{"formula": "gaseous NiH⁺", "case": "triplet, cation of: nickel monohydride", "xc": "ωB97X-D3(BJ)", "Ni–H separation [Å]": 1.481}
{"formula": "gaseous NiHI⁺", "case": "doublet, rearranged, cation of: hydridoiodonickel", "xc": "ωB97X-D3(BJ)", "Ni–H separation [Å]": 3.081, "Ni–I separation [Å]": 2.484, "H-Ni-I bond angle [degrees]": 31}